Computed values

With DFT (PBE), we obtain for Pd3AgCu2Sn2 (space group Pm) an average distance between Pd and its 12 nearest neighbours of 2.849 Å.

With DFT (PBE), we obtain for Pd2PtNi12 (space group C2/m, #12) an average distance between Pd and its 12 nearest neighbours of 2.631 Å and an average distance between Pt and its 12 nearest neighbours of 2.626 Å.